DFT results

| Compound | Case | Theory | Remark | Result |
|---|---|---|---|---|
| Ce-alloyed polar Pca2₁ ZrO2 with Ce on 12.5% of cation sites | fully relaxed Zr28Ce4O64 supercell, one special quasi-random structure | PBEsol | - | unit-cell edge length a 5.290 Å; unit-cell dimension along the b axis 5.102 Å; lattice parameter c 5.129 Å |
| solid C8H24O12Si8 (SMILES C[Si]12O[Si]3(C)O[Si]4(C)O[Si](C)(O1)O[Si]1(C)O[Si](C)(O2)O[Si](C)(O3)O[Si](C)(O4)O1) | molecular crystal, SG R-3, 1 f.u./primitive cell | r2SCAN-D4//rev-vdW-DF2 | the same calculation in rev-vdW-DF2 missed its lab check on differences between like compounds; melting and decomposition are ignored | log10 of the vapor pressure in Pa at 25 °C -9.4; log10 of the vapor pressure in Pa at 250 °C 1.4; log10 of the vapor pressure in Pa at 300 °C 2.6; log10 of the vapor pressure in Pa at 350 °C 3.6; equilibrium sublimation temperature at p = 1 Torr 554 K |
| NH2/NH-terminated amorphous Si3N4 (4.3 NH2/nm², 4.3 NH/nm²) | reaction [C6H5S]* + Mo(CO)6 → [C6H5S]Mo(CO)5* + CO at a full inhibitor layer of benzenethiol (bound by PhSH + NH2* → C6H5S* + NH3; 3.4 per nm²), slab cell with a surface area of 1.16 nm² | r2SCAN+rVV10 | an unconfirmed saddle; one patch of a glass that a learned potential made; the slab has a lower form | transition-state Bader charge of the reacting S atom -0.72 e; transition-state Bader charge of the reacting Mo atom 1.40 e; transition-state Bader charge of the reacting C atom 1.12 e |
| surface reaction CHCHCCHCHO_ads → CHCHCCHCO_ads + H_ads on single-crystal Cu(111) | - | harmonic transition-state theory on RPBE//rev-vdW-DF2 | - | log10 of the forward rate constant in s⁻¹ at 200 °C 6.5; log10 of the forward rate constant in s⁻¹ at 300 °C 7.8; log10 of the forward rate constant in s⁻¹ at 400 °C 8.6; log10 k_b (s⁻¹ per site, unit coverages) at 300 °C 10.9 |